Simulation summary

Q: What does r2SCAN ΔSCF on r2SCAN+rVV10 geometries give for a surface Hf atom (bonded to 7 O; 3.1 Å below the adsorbate-free surface's top heavy atom) beside intact adsorbed TiF4 on amorphous HfO2 surface at a coverage of 6.7 OH per nm² (surface concentration Γ = 0.84 nm⁻²) (remark: its lab check passed, but had no case like this; one small patch, and a learned potential made the glass; partly dissociated, with a bond stretched by over 18%; a bond of the surface opens; less sure for a transition metal in a compound)?
A: The Hf 4f7/2 BE shift from the substrate signal is 0.55 eV, the Hf 4f7/2 initial-state shift vs. the substrate line is 0.42 eV and the final-state contribution to the Hf 4f7/2 core-level shift relative to the substrate peak is 0.13 eV.